First-principles data

We ran PET-OMat-S+D3(BJ) (machine-learned potential) on monoclinic IBrCl2 [Cm, No. 8] (remark: doubtful: the cell and its end members may not have kept one structure) and found that its energy of mixing ΔE_mix (reference states: ICl and BrCl, both in space group Cm) is 1.499 meV per atom.